Simulation summary

GaMo3S6 (Imm2, No. 44)
functional: r2SCAN
m_h* along c: 7.6 m_e
a-axis hole mass m_h,a: 9.7 m_e
hole eff. mass (b direction): 24 m_e

C8H6ClF3N2O4 (P-1, No. 2)
functional: r2SCAN+rVV10
electron density-of-states effective mass: 7.7 m_e
N_c at 300 K: 5.3e+20 cm⁻³
energy separation to the next conduction band: 0.03 eV
effective hole mass: 8.7 m_e
DOS effective mass m*_DOS (holes): 8.6 m_e
effective density of states in the valence band at 300 K: 6.3e+20 cm⁻³

Y5RuCu4 (P4/mmm, No. 123)
functional: r2SCAN
elastic stiffness constant C11: 142 GPa
elastic stiffness constant C12: 52.1 GPa
elastic stiffness constant C13: 52.9 GPa
elastic stiffness constant C33: 132 GPa
elastic stiffness constant C44: 37.8 GPa
elastic stiffness constant C66: 33.6 GPa

BaFe2P2 (I4/mmm, No. 139)
functional: r2SCAN
density of states at the Fermi energy: 0.13 per eV per atom